DFT results

Ti2CSb [R-3m]
functional: r²SCAN
wavelength of the reflectance dip: 450 nm
dip reflectance: 38 %

Pd3PtSi4 [Pm, #6]
functional: r²SCAN
G: 73.3 GPa
Young's modulus: 192 GPa
Poisson's ratio ν: 0.31
calculated density: 8.76 g/cm^3
incompressibility K: 169 GPa
universal elastic anisotropy index: 0.56

CuMg6ZnO8 [P4/mmm]
functional: r2SCAN+U
absolute value of eQV_zz/h at the zinc nucleus: 2.94 MHz
highest ν_NQR(Zn): 0.869 MHz

Pu3TeBr7 [P3m1, #156]
functional: HSE06
calculated energy band gap: 2.61 eV

Sc2Sb [P4/nmm, #129]
functional: r²SCAN
DOS at the Fermi level: 0.62 per eV per atom

Mg15In4Ga [P4/mmm, #123]
functional: r²SCAN
In 5s projected DOS at the Fermi level (states/eV per In atom): 0.063
In 5p projected DOS at the Fermi level (states/eV per In atom): 0.68
Ga 4s projected DOS at the Fermi level (states/eV per Ga atom): 0.058
Ga 4p projected DOS at the Fermi level (states/eV per Ga atom): 0.69

La8As4PS3 [R-3m, #166]
functional: r2SCAN+rVV10
interband imaginary permittivity ε″ at 0.5 eV: 2.0
interband imaginary permittivity ε″ at 0.75 eV: 0.79
interband imaginary permittivity ε″ at 1 eV: 0.40
interband imaginary permittivity ε″ at 1.25 eV: 0.26
interband imaginary permittivity ε″ at 1.5 eV: 0.28
interband imaginary permittivity ε″ at 2 eV: 3.3

Ag2Zn7Ga2 [C2/m, #12]
functional: r²SCAN
elastic stiffness constant C11: 86.9 GPa
elastic stiffness constant C12: 69.8 GPa
elastic stiffness constant C13: 78.5 GPa
elastic stiffness constant C22: 146 GPa
elastic stiffness constant C23: 47.7 GPa
elastic stiffness constant C33: 109 GPa

CsReCl4 [Ama2]
functional: r2SCAN+rVV10
elastic stiffness constant C44: 7.7 GPa
elastic stiffness constant C55: 5.5 GPa
elastic stiffness constant C66: 7.7 GPa

LaZr2Zn [P4mm, #99]
functional: r²SCAN
E_form: -0.06 eV atom⁻¹

MoTe2 [C2/m]
functional: r2SCAN+rVV10
interband imaginary permittivity ε″ at 3 eV: 17
interband imaginary permittivity ε″ at 5 eV: 11

Rb2Na3InBr6 [C2/m, #12]
functional: r2SCAN+rVV10
E_form: -1.65 eV atom⁻¹